First-principles data

## amorphous InGaZnO4, Zn atom (bonded to 3 O and 1 H; to 4 O without the defect; 1.85 Å from the defect) at an O vacancy holding one H (charge +1; as H on metal; the missing O was bonded to 2 Ga and 1 Zn; nearest metals Ga at 1.8 Å, Zn at 2.0 Å, Ga at 2.8 Å, Zn at 3.2 Å and In at 3.3 Å)
DFT-r2SCAN results
remark: not checked against measurements; a learned potential made the glass; without the cell's charged background, about 0.2 eV higher per unit of positive charge; with the core hole its sign may differ
initial-state Zn 1s core-level shift (CLS) from the mean Zn binding energy in the defect-free film: 1.04 eV
initial-state Zn 1s core-level binding energy shift relative to the same atom in the defect-free structure: 0.99 eV